First-principles data

When an O atom (bonded to 2 In and 2 Zn; 3.56 Å from the defect) at an O vacancy (charge 0; the missing O was bonded to 1 In and 3 Zn; nearest metals Zn at 1.5 Å, Zn at 1.7 Å, Zn at 1.8 Å, In at 2.8 Å and In at 2.9 Å) in amorphous oxide of In and Zn in the atomic ratio 1:2 is calculated with LAK on r²SCAN geometries (remark: such values missed their lab check; a learned potential made the glass), the oxygen-17 quadrupolar coupling C_Q is 2.88 MHz. We ran HSE06 on r²SCAN geometries on an O atom (bonded to 3 Ga; 2.90 Å from the defect) at an O vacancy with one H 2.2 Å away (charge -1; as H on metal; the missing O was bonded to 3 Ga; the metals nearest to the vacant site are Ga at 1.5 Å, Ga at 1.6 Å, Ga at 2.2 Å, In at 3.2 Å and Ga at 3.4 Å) in amorphous oxide of In and Ga in the atomic ratio 1:5 (remark: such values missed their lab check; a learned potential made the glass; metals trap two of the electrons, and in HSE06 such forms are almost never as stable as charge +1) and found that its oxygen-17 quadrupolar coupling C_Q is 6.28 MHz.